DFT results

Ti2PbSrO6 (Fm-3m), -0.75% axial strain in the [111] direction / DFT-PBE / volume: 12.3 Å³ per atom